Hg2P3Cl (C2/c), gap: own, wavelength: 1550, thickness: 500 by r2SCAN with independent particles and r2SCAN+rVV10's gap -> variation of the optical absorption onset with polarisation 0.02 eV, absorption coefficient at 1550 nm 0.00 per μm, photovoltaic efficiency limit for an absorber thickness of 500 nm 16.1 %, IPA optical dielectric constant 10.45
AgHgF6 (silver mercury fluoride) (P-1) by hybrid DFT (HSE06) -> computed minimum direct band gap 1.48 eV
InAl2P3 (indium aluminum phosphide) (Cc) by Boltzmann equation in r2SCAN -> wave-like tunneling fraction of the lattice thermal conductivity at 300 K from the Boltzmann transport equation with r2SCAN 0.00 %, κ_ph anisotropy ratio (max/min, 300 K, r2SCAN-BTE) 1.21, minimum over directions of the r2SCAN lattice thermal conductivity (LTC) at 300 K 21.6 W m-1 K-1, mean relative spectral width of the phonon modes at 300 K from Boltzmann transport theory at the r²SCAN level 0.50 %, isotropic average of the lattice thermal conductivity tensor at 300 K (Boltzmann transport, r2SCAN meta-GGA) 24.32 W m-1 K-1
Mn-Ni-Al compound MnNiAl2 (P4/mmm), wavelength: 633, thickness: 10 by DFT (r2SCAN) -> lowest of the three principal plasma energies 5.12 eV, ratio of the second-largest to the largest principal plasma energy 0.82, reflectance at 633 nm 47 %, Q_LSP (−ε′/ε″) at 633 nm 0.10, CIE 1976 lightness (L*) 72, colour coordinate a* 2